Computed values

Crystal, Symmetry, Method, Calculated band gap [eV]
Ba4ZnCuO6, C2/m, sX-LDA, 2.35